Calculated properties

Within SevenNet-0 (machine-learned potential), tetragonal Ta₈Pt (space group I4/mmm) is found to have a wavenumber of the lowest-lying optical phonon at the Brillouin zone centre (negative if imaginary) of 50.59 cm^-1. Within MS2, tetragonal AuAlSnSe₄ (space group I4̄) is found to have a hole effective mass (harmonic mean over directions) of 0.276 m_e. Within HSE06, BaRh3Pb2 (space group P6/mmm) is found to have an electronic density of states near the Fermi level (within about 0.2 eV) of 0.263 states/eV per atom. Within r²SCAN, monoclinic MgGa₂Se₂S₂ (space group C2) is found to have a B0 of 45 GPa.